First-principles data

Formula & System & Functional & Remark & Net spin moment of the cell [μB] & Largest spin moment on one atom [μB] \\
\hline
tetragonal strontium titanium trioxide & Br dopant on an O site (Br(O)) (6-fold site), 1 in 24 & MS0 & doubtful & 0.261 & 0.043 \\